| Compound | Symmetry | Case | Method | Remark | IP [eV] |
|---|---|---|---|---|---|
| AgHS | Ama2 | (110)-oriented surface, film 6.5 angstroms in thickness | HSE12s | - | 6.27 |
| KCl2 | C2/m | (010) surface, 8.6 Å film | TASK | - | 6.22 |
| Rb2TiCl4Br2 | I4/mmm | (100)-oriented surface, film 10.7 angstroms in thickness | HSE | - | 7.53 |
| RbScTe2 | R-3m | (11-20)-oriented surface, film 4.3 angstroms in thickness | r²SCAN | - | 5.00 |
| LaSeO3F | P2_1/m | (001)-oriented surface, film 20.1 angstroms in thickness | HSE | - | 6.05 |
| Si2CGe | Fmm2 | (110)-oriented surface, film 6.5 angstroms in thickness | GGA-PBEsol | - | 4.77 |
| Sr2ZnO2I2 | I4/mmm | sheet, 3 layers | LDA | - | 5.52 |
| Cd2Zn3S4Se | Imm2 | (100)-oriented surface, film 3.9 angstroms in thickness | HISS | - | 6.86 |
| Cs2Cd2SPo2 | C2/m | (010)-oriented surface, film 9.4 angstroms in thickness | GGA-PBEsol | - | 4.64 |
| Cd4ZnSeTe4 | Cm | (010)-oriented surface, film 6.7 angstroms in thickness | MS0 | - | 5.45 |
| SrCuAs | - | thin (11-20)-oriented layer, thickness t ≈ 8 Å (ordered-cell indices), P substitution at the outermost As sites | HSE | - | 3.38 |
| Li2CaAg2As2 | R-3m | (10-11)-oriented surface, film 3.7 angstroms in thickness | r²SCAN+SOC | - | 3.47 |
| HgZnO2 | R-3m | (11-20) surface, 6.4 Å film | GGA-PBEsol | - | 5.78 |
| AsP | C2/m | two-dimensional (2D) nanosheet, 2 layers thick | r²SCAN+D3(BJ) | - | 5.59 |
| SrCuInSe3 | P2_1/m | (010)-oriented surface, film 8.1 angstroms in thickness | HSE | - | 5.73 |
| Sr2OPo | P4/nmm | (100)-oriented surface, film 9.6 angstroms in thickness | HSE | - | 3.96 |
| ordered CdSe0.5Te0.5 | Pmc2_1 | (010)-oriented surface, film 7.7 angstroms in thickness | HSE | - | 5.76 |
| Li2BaSrSb2 | P-3m1 | (11-20)-oriented surface, film 9.7 angstroms in thickness | GGA-PBEsol | - | 3.34 |
| HgZnSeTe | Pmn21 | (100) surface, 8.5 Å film | GGA-PBEsol | - | 5.22 |
| Mg2Pb2Se3Te | P1 | (010)-oriented surface, film 8.3 angstroms in thickness | LDA | - | 5.07 |
| Sr3CoC3N3 | P6_3/m | (0001)-oriented surface, film 5.3 angstroms in thickness | GGA-PBEsol | - | 2.40 |
| VPt2SSe5 | - | two-dimensional (2D) nanosheet | GGA-PBEsol | doubtful | 4.94 |
| SrTaF7 | P2_1/m | (010)-oriented surface, film 7.2 angstroms in thickness | MS-PBEl | - | 9.39 |
| Mo2SSe2Te | - | P incorporated on the Se sublattice (site 2 of 2) in a sheet, substituted fraction x = 1/12 | LDA | doubtful | 4.88 |
| Ag2HgGeTe4 | I-42m | (100)-oriented surface, film 6.3 angstroms in thickness | GGA-PBEsol | - | 5.14 |
| PbMn2Cl6 | P-31m | (11-20)-oriented surface, film 6.4 angstroms in thickness | r²SCAN+rVV10 | - | 6.57 |
| Li2ThBr6 | P-31m | two-dimensional (2D) nanosheet, number of layers: 1 | rVV10 | - | 7.54 |
| GaMoO4F | P4/nmm | (100) surface, 13.6 Å film | r²SCAN | - | 8.41 |
| WMoS3Se | Cm | two-dimensional (2D) nanosheet, 2 layers thick | EV93 | doubtful | 5.33 |
| BaSr2O3 | Immm | (100) surface, 5.5 Å film | r²SCAN+D4 | - | 2.77 |
| lithium oxide | P4_2/mnm | (001)-oriented surface, film 13.8 angstroms in thickness | r²SCAN | - | 5.05 |
| CsCNSe | Pnma | (100)-oriented surface, film 8.1 angstroms in thickness | GGA-PBEsol | - | 5.34 |